Computed values

gaseous MoC10H20N2O2, the monomer of Mo2(iPr-amd)2(OAc)2 (from the crystal with space group P-1, 1 formula unit per primitive cell) was studied in rev-vdW-DF2, where its total dipole moment equals 2.09 D.
gaseous Si(CH2Ph)Cl3 was studied in PBE0-D3(BJ), where its permanent dipole moment equals 1.88 D, its HOMO level equals -7.18 eV, its calculated E_LUMO − E_HOMO equals 6.51 eV, its ZPE equals 328.1 kJ/mol, its molar entropy under standard conditions of pressure, 298 K equals 447 J/(mol K) and its harmonic wavenumber of the most intense infrared absorption equals 604 cm^-1.
Within PBE0-D3(BJ), gaseous GeMe3(O2CH) is found to have a permanent dipole moment of 2.56 D, a HOMO level of -7.89 eV, a calculated E_LUMO − E_HOMO of 7.56 eV, a ZPE of 352.2 kJ/mol, a molar entropy under standard conditions of pressure, 298 K of 426 J/(mol K) and a harmonic wavenumber of the most intense infrared absorption of 1777 cm^-1.
Within PBE0-D3(BJ), gaseous Ag(hfac)(OH2) (hfac: hexafluoroacetylacetonato) is found to have a permanent dipole moment of 5.68 D, a HOMO level of -7.25 eV, a calculated E_LUMO − E_HOMO of 5.13 eV, a ZPE of 239.9 kJ/mol, a molar entropy under standard conditions of pressure, 298 K of 555 J/(mol K) and a harmonic wavenumber of the most intense infrared absorption of 1186 cm^-1.
Within scalar-relativistic r2SCAN, an isolated pair of neutral Rb and Tc atoms (lowest electronic state found, positive if the Tc end is positive) (remark: the basis may hold a barely bound electron too tightly) is found to have a μ at 0.35 Å separation of -2.16 D.
Within ωB97M-V without VV10//ωB97X-D3(BJ), gaseous AuO (name: gold monoxide) is found to have a total dipole moment of 3.86 D.
Within PBE0-D3(BJ), gaseous Ti(hmds)(OMe)3 (hmds: bis(trimethylsilyl)amido) is found to have a permanent dipole moment of 1.13 D, a HOMO level of -6.88 eV, a calculated E_LUMO − E_HOMO of 6.03 eV, a ZPE of 930.1 kJ/mol, a molar entropy under standard conditions of pressure, 298 K of 760 J/(mol K) and a harmonic wavenumber of the most intense infrared absorption of 885 cm^-1.
Within PBE0-D3(BJ), gaseous HfCpF3 is found to have a permanent dipole moment of 3.38 D, a HOMO level of -7.94 eV, a calculated E_LUMO − E_HOMO of 7.30 eV, a ZPE of 237.3 kJ/mol, a molar entropy under standard conditions of pressure, 298 K of 393 J/(mol K) and a harmonic wavenumber of the most intense infrared absorption of 620 cm^-1.
the isolated neutral Y–Lu diatomic system (lowest electronic state found, positive when Lu carries the partial positive charge) was studied in scalar-relativistic r2SCAN, where its μ at 0.35 Å separation equals -1.98 D, its μ at 0.4 Å separation equals -0.23 D, its μ at 0.45 Å separation equals 2.88 D, its μ at 0.5 Å separation equals -0.38 D, its μ at 0.6 Å separation equals -1.88 D and its μ at 0.7 Å separation equals -2.00 D.
Within rev-vdW-DF2, gaseous Ta(iPr-famd)(NMe2)3(N3) (from the crystal with space group P212121, 4 formula units per primitive cell) is found to have a total dipole moment of 4.46 D and a mean r(Ta–N) of 2.104 angstrom.
gaseous Si(allyl)(OMe)3 (name: (allyl)trimethoxysilane) was studied in ωB97M-V without VV10//ωB97X-D3(BJ), where its total dipole moment equals 1.25 D.
gaseous InH(OH) (name: hydrido(hydroxo)indium) was studied in ωB97M-V without VV10//ωB97X-D3(BJ), where its total dipole moment equals 2.11 D.
Within PBE0-D3(BJ), gaseous GeCl2(NCMe) (NCMe: acetonitrile) is found to have a permanent dipole moment of 7.49 D, a HOMO level of -7.07 eV, a calculated E_LUMO − E_HOMO of 6.24 eV, a ZPE of 127.8 kJ/mol, a molar entropy under standard conditions of pressure, 298 K of 421 J/(mol K) and a harmonic wavenumber of the most intense infrared absorption of 345 cm^-1.
gaseous RhCp (name: (cyclopentadienyl)rhodium) was studied in ωB97M-V without VV10//ωB97X-D3(BJ), where its total dipole moment equals 1.66 D.
Within PBE0-D3(BJ), gaseous Zn(acac)2(OMe2) (acac: acetylacetonato) is found to have a permanent dipole moment of 1.45 D, a HOMO level of -6.41 eV, a calculated E_LUMO − E_HOMO of 5.37 eV, a ZPE of 805.8 kJ/mol, a molar entropy under standard conditions of pressure, 298 K of 675 J/(mol K) and a harmonic wavenumber of the most intense infrared absorption of 1652 cm^-1.
Within ωB97X-D3(BJ), gaseous Nb(SiH2I)I4 is found to have a permanent dipole moment of 1.41 D.
gaseous GaCl3(CO) was studied in PBE0-D3(BJ), where its permanent dipole moment equals 2.79 D, its HOMO level equals -9.13 eV, its calculated E_LUMO − E_HOMO equals 6.61 eV, its ZPE equals 28.4 kJ/mol, its molar entropy under standard conditions of pressure, 298 K equals 393 J/(mol K) and its harmonic wavenumber of the most intense infrared absorption equals 445 cm^-1.
Within ωB97M-V without VV10//ωB97X-D3(BJ), gaseous ICl2 (name: iodine dichloride) is found to have a total dipole moment of 1.02 D.
Within PBE0-D3(BJ), gaseous [V(SH)4]2 (remark: a ground state's spin is unsure) is found to have a permanent dipole moment of 2.04 D, a HOMO level of -6.74 eV, a calculated E_LUMO − E_HOMO of 2.74 eV, a ZPE of 207.4 kJ/mol, a molar entropy under standard conditions of pressure, 298 K of 614 J/(mol K) and a harmonic wavenumber of the most intense infrared absorption of 407 cm^-1.
Within scalar-relativistic r2SCAN, an isolated pair of neutral N and Pd atoms (lowest electronic state found, positive if the Pd end is positive) is found to have a μ at 0.45 Å separation of -0.92 D, a μ at 0.5 Å separation of -1.52 D, a μ at 0.6 Å separation of -3.76 D, a μ at 0.7 Å separation of -3.57 D, a μ at 0.8 Å separation of -3.45 D and a μ at 0.9 Å separation of -3.15 D.